Formula  Case  Method  WBI(Ga–As_leaving)  IAO net charge q(Ga) of the central atom [e]  Charge of the departing As atom in the intrinsic atomic orbital basis [e]
first intermediate in the aqueous oxidation of the Ga-As bond of Ga(OH)2(H2O)-AsH2 (a cluster model of GaAs) by H2O2  1 further explicit water, etchant at 1 mol/L, multistep oxidation; at this point: with the bond whole and a new group other than water on the metal  ωB97M-V/SMD//B3LYP-D4  0.99  1.06  -0.10